Simulation summary

We ran r²SCAN on B2 HfRh and found that its spin moment of Rh is 0.00 μB.
We ran RPBE on L21 Rh2MnGe and found that its spin moment of Rh is 0.00 μB and its spin moment of Mn is 3.66 μB.
We ran BEEF-vdW on Rh2Si [Pnma] and found that its spin moment of Rh is 0.00 μB.
When HoRh [Pm-3m] is calculated with MS2 (remark: 4f moments left out), the spin moment of Rh is 0.00 μB.